Computed values

[HSE06 on r2SCAN geometries] amorphous InGaZnO4 of low density (5.24 g/cm³), Zn atom (neighbours O at 1.97, 1.98, 2.11 and 2.31 Å; H at 1.74 Å; nearest metal Ga at 2.78 Å; 1.74 Å from the defect) at an O vacancy holding one H (charge +1; as H on metal; the missing O was bonded to 1 In and 2 Zn; nearest metals Zn at 1.8 Å, In at 2.2 Å, Zn at 2.9 Å, Ga at 3.1 Å and Ga at 3.2 Å) (remark: such values missed their lab check; a learned potential made the glass): C_Q (e²qQ/h) of ⁶⁷Zn = 20.5 MHz, electric field gradient asymmetry parameter = 0.41
[HSE06 on r2SCAN geometries] a-GaZnO (Ga:Zn = 1:5), Zn atom (bonded to 4 O; 3.03 Å from the defect) (the lower in coupling of 2 such) at an O vacancy holding two H (charge 0; as two H on metals; the missing O was bonded to 2 Ga and 1 Zn; nearest metals Ga at 1.7 Å, Zn at 1.9 Å, Ga at 2.9 Å, Zn at 3.4 Å and Zn at 3.6 Å) (remark: such values missed their lab check; a learned potential made the glass; includes a lasting rearrangement of the glass): C_Q (e²qQ/h) of ⁶⁷Zn = -22.4 MHz
[HSE06 on r2SCAN geometries] non-crystalline In–Ga–Zn oxide with [In]:[Ga]:[Zn] = 4:2:3, Zn atom (bonded to 4 O; 2.65 Å from the defect) at interstitial H (charge -1; as a hydroxyl; nearest metals Zn at 2.7 Å, Ga at 2.7 Å, Zn at 2.7 Å, In at 2.8 Å and In at 3.0 Å) (remark: such values missed their lab check; a learned potential made the glass; metals trap two of the electrons, and in HSE06 such forms are almost never as stable as charge +1; includes a lasting rearrangement of the glass): C_Q (e²qQ/h) of ⁶⁷Zn = 21.1 MHz
[HSE06 on r2SCAN geometries] non-crystalline In–Ga–Zn oxide with [In]:[Ga]:[Zn] = 1:4:1, Zn atom (bonded to 5 O; to 4 O without the defect; 3.94 Å from the defect) at an O vacancy holding two H (charge +2; as one H on metal and a hydroxyl; the missing O was bonded to 1 In and 2 Ga; nearest metals Ga at 1.6 Å, Ga at 2.0 Å, In at 2.6 Å, Ga at 3.2 Å and Ga at 3.3 Å) (remark: such values missed their lab check; a learned potential made the glass): C_Q (e²qQ/h) of ⁶⁷Zn = -22.1 MHz
[r²SCAN] non-crystalline In–Ga–Zn oxide with [In]:[Ga]:[Zn] = 1:1:4, Zn atom (neighbours O at 2.07, 2.10, 2.13 and 2.27 Å; H at 1.67 Å; nearest metal In at 2.80 Å; 1.67 Å from the defect) at an O vacancy holding one H (charge -1; as H on metal; the missing O was bonded to 1 In and 3 Zn; nearest metals Ga at 1.5 Å, In at 1.8 Å, Zn at 2.5 Å, Zn at 2.6 Å and Zn at 3.3 Å) (remark: such values missed their lab check; a learned potential made the glass; metals trap two of the electrons, and in HSE06 such forms are almost never as stable as charge +1): C_Q (e²qQ/h) of ⁶⁷Zn = -16.9 MHz, electric field gradient asymmetry parameter = 0.77
[r²SCAN] non-crystalline In–Ga–Zn oxide with [In]:[Ga]:[Zn] = 1:1:2, Zn atom (bonded to 5 O; 3.55 Å from the defect) at an O vacancy (charge 0; the missing O was bonded to 2 Ga and 1 Zn; nearest metals Ga at 1.6 Å, Ga at 1.6 Å, Zn at 2.4 Å, Zn at 3.2 Å and Zn at 3.6 Å) (remark: such values missed their lab check; a learned potential made the glass): C_Q (e²qQ/h) of ⁶⁷Zn = 23.6 MHz, electric field gradient asymmetry parameter = 0.27
[LAK on r2SCAN geometries] a-GaZnO (Ga:Zn = 2:1), Zn atom (bonded to 4 O at 1.93 to 2.15 Å), defect-free, quenched sample 2 (remark: such values missed their lab check; a learned potential made the glass): C_Q (e²qQ/h) of ⁶⁷Zn = 25.4 MHz
[r2SCAN with semicore states] a-InZnO (In:Zn = 1:5), Zn atom (bonded to 4 O at 1.92 to 2.12 Å) (the higher in coupling of 2 such), defect-free, quenched sample 1 (remark: such values missed their lab check; a learned potential made the glass): C_Q (e²qQ/h) of ⁶⁷Zn = 23.7 MHz
[HSE06 on r2SCAN geometries] amorphous In-Ga-Zn oxide (In:Ga:Zn = 3:1:1), Zn atom (bonded to 4 O; 3.73 Å from the defect) at an O vacancy holding one H (charge -1; as H on metal; the missing O was bonded to 2 In and 1 Zn; nearest metals Ga at 1.1 Å, Zn at 1.8 Å, Zn at 2.0 Å, In at 3.3 Å and Zn at 3.4 Å) (remark: such values missed their lab check; a learned potential made the glass; it may ionize in a larger cell; metals trap two of the electrons, and in HSE06 such forms are almost never as stable as charge +1): C_Q (e²qQ/h) of ⁶⁷Zn = -18.2 MHz
[LAK on r2SCAN geometries] non-crystalline In–Ga–Zn oxide with [In]:[Ga]:[Zn] = 5:1:6, Zn atom (bonded to 4 O; 3.86 Å from the defect) at an O vacancy holding one H (charge +1; as H on metal; the missing O was bonded to 1 In, 1 Ga and 1 Zn; nearest metals Zn at 1.8 Å, Ga at 2.0 Å, In at 2.7 Å, Zn at 3.3 Å and Zn at 3.4 Å) (remark: such values missed their lab check; a learned potential made the glass): C_Q (e²qQ/h) of ⁶⁷Zn = 29.4 MHz
[HSE06 on r2SCAN geometries] non-crystalline In–Ga–Zn oxide with [In]:[Ga]:[Zn] = 2:1:3, Zn atom (bonded to 4 O; 3.39 Å from the defect) at interstitial H (charge -1; as H on metal; nearest metals Ga at 1.6 Å, Ga at 2.0 Å, Zn at 2.6 Å, Zn at 3.1 Å and In at 3.3 Å) (remark: such values missed their lab check; a learned potential made the glass; usually not the lowest form at this charge): C_Q (e²qQ/h) of ⁶⁷Zn = 16.1 MHz
[LAK on r2SCAN geometries] a-GaZnO (Ga:Zn = 1:1), Zn atom (bonded to 4 O at 1.91 to 2.06 Å), defect-free, quenched sample 2 (remark: such values missed their lab check; a learned potential made the glass; the sign means little, as η is near 1): C_Q (e²qQ/h) of ⁶⁷Zn = -21.3 MHz
[LAK on r2SCAN geometries] non-crystalline In–Ga–Zn oxide with [In]:[Ga]:[Zn] = 2:2:1, Zn atom (with a share of the trapped electrons; neighbours O at 1.92, 1.96 and 2.33 Å; nearest metal In at 2.61 Å; 2.41 Å from the defect) at interstitial H (charge -1; as a hydroxyl; nearest metals Zn at 2.4 Å, In at 2.7 Å, In at 2.8 Å, Ga at 2.9 Å and In at 3.1 Å) (remark: such values missed their lab check; a learned potential made the glass; metals trap two of the electrons, and in HSE06 such forms are almost never as stable as charge +1): C_Q (e²qQ/h) of ⁶⁷Zn = 32.9 MHz, electric field gradient asymmetry parameter = 0.34
[r²SCAN] non-crystalline In–Ga–Zn oxide with [In]:[Ga]:[Zn] = 1:3:6, Zn atom (bonded to 5 O; 3.62 Å from the defect) at an O vacancy holding one H (charge +1; as H on metal; the missing O was bonded to 1 In, 1 Ga and 2 Zn; nearest metals Ga at 1.9 Å, Zn at 2.0 Å, Zn at 2.4 Å, In at 2.8 Å and Zn at 3.6 Å) (remark: such values missed their lab check; a learned potential made the glass): C_Q (e²qQ/h) of ⁶⁷Zn = 17.1 MHz, electric field gradient asymmetry parameter = 0.18
[HSE06 on r2SCAN geometries] non-crystalline In–Ga–Zn oxide with [In]:[Ga]:[Zn] = 1:3:2, Zn atom (bonded to 5 O; 3.44 Å from the defect) at an O vacancy holding one H (charge -1; as H on metal; the missing O was bonded to 3 Ga; nearest metals Ga at 1.6 Å, Ga at 1.8 Å, Ga at 2.1 Å, Ga at 3.4 Å and Ga at 3.6 Å) (remark: such values missed their lab check; a learned potential made the glass; metals trap two of the electrons, and in HSE06 such forms are almost never as stable as charge +1): C_Q (e²qQ/h) of ⁶⁷Zn = -19.3 MHz
[HSE06 on r2SCAN geometries] non-crystalline In–Ga–Zn oxide with [In]:[Ga]:[Zn] = 3:1:2, Zn atom (bonded to 4 O; 2.34 Å from the defect) at interstitial H (charge -1; as H on metal; nearest metals In at 1.8 Å, Ga at 2.2 Å, Zn at 2.3 Å, In at 3.1 Å and In at 3.3 Å) (remark: such values missed their lab check; a learned potential made the glass; usually not the lowest form at this charge): C_Q (e²qQ/h) of ⁶⁷Zn = 13.9 MHz
[r²SCAN] a-InZnO (In:Zn = 1:1), Zn atom (bonded to 4 O at 1.95 to 2.04 Å) (the higher in coupling of 2 such), defect-free, quenched sample 1 (remark: such values missed their lab check; a learned potential made the glass): C_Q (e²qQ/h) of ⁶⁷Zn = 25.4 MHz, electric field gradient asymmetry parameter = 0.34
[LAK on r2SCAN geometries] non-crystalline In–Ga–Zn oxide with [In]:[Ga]:[Zn] = 2:3:1, Zn atom (bonded to 3 O; to 4 O without the defect; 2.48 Å from the defect) at an O vacancy holding one H (charge +1; as H on metal; the missing O was bonded to 2 In, 1 Ga and 1 Zn; nearest metals Ga at 1.8 Å, In at 2.1 Å, Zn at 2.5 Å, In at 2.5 Å and In at 3.6 Å) (remark: such values missed their lab check; a learned potential made the glass): C_Q (e²qQ/h) of ⁶⁷Zn = 51.3 MHz
[LAK on r2SCAN geometries] amorphous In-Ga-Zn oxide (In:Ga:Zn = 2:1:1), Zn atom (bonded to 4 O at 1.87 to 2.30 Å), defect-free, quenched sample 6 (remark: such values missed their lab check; a learned potential made the glass; the sign means little, as η is near 1): C_Q (e²qQ/h) of ⁶⁷Zn = -38.1 MHz
[LAK on r2SCAN geometries] a-InZnO (In:Zn = 1:3), Zn atom (bonded to 4 O; 2.98 Å from the defect) at an O vacancy holding two H (charge 0; as two H on metals; the missing O was bonded to 3 In and 1 Zn; nearest metals In at 2.1 Å, Zn at 2.1 Å, In at 2.2 Å, In at 2.6 Å and Zn at 2.9 Å) (remark: such values missed their lab check; a learned potential made the glass): C_Q (e²qQ/h) of ⁶⁷Zn = 13.9 MHz
[HSE06 on r2SCAN geometries] a-InZnO (In:Zn = 1:2), Zn atom (bonded to 4 O; 3.54 Å from the defect) at an O vacancy holding two H (charge +2; as one H on metal and a hydroxyl; the missing O was bonded to 2 In and 2 Zn; nearest metals Zn at 1.9 Å, In at 2.0 Å, In at 2.3 Å, Zn at 3.0 Å and Zn at 3.5 Å) (remark: such values missed their lab check; a learned potential made the glass): C_Q (e²qQ/h) of ⁶⁷Zn = -12.9 MHz
[r²SCAN] amorphous In-Zn oxide (In:Zn = 5:1), Zn atom (bonded to 4 O at 1.91 to 2.03 Å), defect-free, quenched sample 1 (remark: such values missed their lab check; a learned potential made the glass): C_Q (e²qQ/h) of ⁶⁷Zn = 19.3 MHz, electric field gradient asymmetry parameter = 0.65
[HSE06 on r2SCAN geometries] non-crystalline In–Ga–Zn oxide with [In]:[Ga]:[Zn] = 5:1:3, Zn atom (bonded to 4 O at 1.91 to 2.03 Å), defect-free, quenched sample 4 (remark: such values missed their lab check; a learned potential made the glass): C_Q (e²qQ/h) of ⁶⁷Zn = -18.0 MHz
[HSE06 on r2SCAN geometries] non-crystalline In–Ga–Zn oxide with [In]:[Ga]:[Zn] = 1:2:1, Zn atom (bonded to 4 O at 1.93 to 2.10 Å), defect-free, quenched sample 2 (remark: such values missed their lab check; a learned potential made the glass; the sign means little, as η is near 1): C_Q (e²qQ/h) of ⁶⁷Zn = 10.5 MHz